{"compound": "HfPd₃Te₇Se", "space_group": "P3m1", "system": "S incorporated on the Te sublattice (site 2 of 7), 1-in-21 replacement", "method": "r2SCAN+rVV10", "substitution energy E_sub [eV]": 0.1}
{"compound": "alpha-quartz SiO₂", "system": "Be incorporated on the Si sublattice, 1-in-9 replacement", "method": "r²SCAN", "substitution energy E_sub [eV]": 6.6}
{"compound": "chalcopyrite CdGeAs₂", "space_group": "I-42d", "system": "Al incorporated on the Ge sublattice, 1-in-10 replacement", "method": "rev-vdW-DF2", "substitution energy E_sub [eV]": -0.5}
{"compound": "ordered Mg₀.₂₅Cd₀.₇₅Te", "space_group": "Pmm2", "system": "Ga incorporated on the Cd sublattice (site 1 of 2), 1-in-12 replacement", "method": "SOGGA11", "remark": "doubtful: it includes the strain energy of another functional's geometry", "substitution energy E_sub [eV]": 1.3}
{"compound": "MgPb₃Sn₂Te₆", "space_group": "P-1", "system": "Bi incorporated on the Te sublattice (next to 3 Pb and 3 Sn), 1-in-18 replacement", "method": "GGA-PBEsol", "substitution energy E_sub [eV]": 1.2}
{"compound": "B3 BeSe", "system": "C incorporated on the Be sublattice, 1-in-27 replacement", "method": "r²SCAN", "substitution energy E_sub [eV]": 6.7}
{"compound": "Ti₄GaGeN₂", "space_group": "P-6m2", "system": "Sn incorporated on the Ga sublattice, 1-in-4 replacement", "method": "rev-vdW-DF2", "remark": "doubtful: it includes the strain energy of another functional's geometry", "substitution energy E_sub [eV]": 0.4}
{"compound": "Rb2Cd5As4", "space_group": "Cmcm", "system": "Ag substituting for Cd (site 3 of 3), 1 in 20", "method": "MACE-MPA-0 (machine-learned potential)", "substitution energy E_sub [eV]": 0.4}
{"compound": "Sc₆SiS₅", "space_group": "C2/m", "system": "Ge incorporated on the Si sublattice, 1-in-4 replacement", "method": "HSE06", "remark": "doubtful: it includes the strain energy of another functional's geometry", "substitution energy E_sub [eV]": -0.2}
{"compound": "TiRh₃In₂", "space_group": "P4/mmm", "system": "Nb incorporated on the Ti sublattice, 1-in-4 replacement", "method": "r²SCAN", "substitution energy E_sub [eV]": 1.2}
{"compound": "RbTlS", "space_group": "P3m1", "system": "N incorporated on the S sublattice, 1-in-9 replacement", "method": "HSE06", "substitution energy E_sub [eV]": 4.6}
{"compound": "Pd6AuAg", "space_group": "P4/mmm", "system": "Pt substituting for Pd (next to 4 Ag and 8 Pd), 1 in 24", "method": "SevenNet-l3i5 (machine-learned potential)", "substitution energy E_sub [eV]": 0.1}